NiFe (space group Pm-3m); hybrid DFT (HSE06) (remark: doubtful: it includes the strain energy of another functional's geometry); relative energy E_rel (reference: P42/mmc structure) 137.3 meV per atom
Pt1 S1 (space group P6_3mc, No. 186); PET-OMat-S (machine-learned potential); relative energy E_rel (reference: P42/mmc structure) 433.9 meV per atom
Ti2VAu (space group Ama2); DFT (LDA) (remark: doubtful: it includes the strain energy of another functional's geometry); relative energy E_rel (reference: P42/mmc structure) -12.82 meV per atom